Calculated properties

According to PBE0@PBE, Na3NO3 (space group I4cm) (remark: doubtful) has a calculated largest eigenvalue gap in the neighborhood of the Fermi level of 3.607 eV.

According to rev-vdW-DF2, Se2S (space group C2) (remark: doubtful) has a harmonic mean of the directional hole effective masses of 0.328 m0.